Simulation summary

TASK predicts that an interstitial H atom close to the interface of amorphous HfO₂ with single-layer WSe₂ (0.4 Å into monolayer WSe₂ from interface 2, bonded to 1 O in charge state +1 and to 1 Hf in charge state -1) (remark: one site in one model; a metastable level in HSE06; the same calculation in HSE06 missed its lab check) has a defect level (0/-1) above the valence band edge of monolayer WSe₂ of 0.59 eV.